Computed values

compound	space group	theory	remark	energy relative to the composition-weighted average of Sn3Ge2 and Sn3Si2 in their R3m forms [meV per atom]
Sn6Si3Ge	R3m	HSE06	doubtful: it includes the strain energy of another functional's geometry	6.581